Computed values

Crystal  Symmetry  Case  Theory  Remark  Result
InGa₆Sb₇  Cm  -  HSE12  -  calculated largest energy gap near the Fermi level 0.689 eV; calculated HOMO-LUMO gap 0.689 eV
CaMgCu₂P₂  P-3m1  -  HSE06  doubtful: it includes the strain energy of another functional's geometry  ΔEf -0.73 eV atom⁻¹
Zr₂AlFe₇Au₂  Pm  pair in the far arrangement  r2SCAN  -  density of states N(E) averaged over approximately EF ± 0.4 eV 0.674 states/eV per atom; spin polarization around the Fermi energy -35.01 %; total magnetic moment per cell 32.69 Bohr magnetons; largest on-site spin moment 2.760 Bohr magnetons; defect pairing energy (negative when pairing is favourable) -0.133 eV
ScPSe  P4/nmm  As substitutional on P, 6.25% As substitution  PBEsol  -  calculated HOMO-LUMO gap 0.000 eV
TaNiSi  Pnma  -  PBEsol  -  mean atomic volume 13.1 Å3/atom
C₃NH₅Br  P-1  ultrathin sheet, 2 layers thick  HSE06+D3  -  calculated energy gap 4.95 eV
Ti₄BiSb₃  R3  -  r2SCAN  -  density of states N(E) averaged over approximately EF ± 0.4 eV 0.583 states/eV per atom; enthalpy of mixing ΔH_mix from the P213 end members TiBi and TiSb 5.700 meV atom⁻¹
Ni₆BSn₂  Fm-3m  neutral Ni-site vacancy, 36-atom simulation cell  r2SCAN  -  density of states N(E) averaged over approximately EF ± 0.4 eV 0.557 states/eV per atom
WAs₂  Cmc2₁  (1 1 0)-oriented surface, 12.6 Å thick film  HSE06  doubtful: it includes the strain energy of another functional's geometry  surface energy per unit area 1.89 J/m2
InGaSb₂  Pmc2₁  (1 1 0)-oriented surface, 11.6 Å thick film  r2SCAN  -  average nearest-neighbour interatomic distance 2.678 Å; height difference between the highest and lowest nuclei in the film 9.625 Å; minimum nearest-neighbour distance 2.575 Å
CsLi₃TaNb₃S₁₂  R-3  -  HSE06  -  calculated energy gap 0.36 eV
GeSi4O10  F222  neutral Ge-on-Si antisite, 30-atom cell  HSE06  -  calculated largest energy gap near the Fermi level 6.835 eV; calculated HOMO-LUMO gap 6.835 eV